Calculated properties

PBEsol gives RuB (P-6m2) a D(E) averaged from about 0.2 eV below to about 0.2 eV above EF of 0.271 states/eV per atom and an avg. Fermi velocity vF of 6.691 10⁵ m/s.